DFT results

Calculations on CuPtRhSc in Pmmm, No. 47 with r²SCAN yield an elastic constant (C44) of 111 GPa, an elastic constant (C55) of 96.2 GPa and an elastic constant (C66) of 89.5 GPa.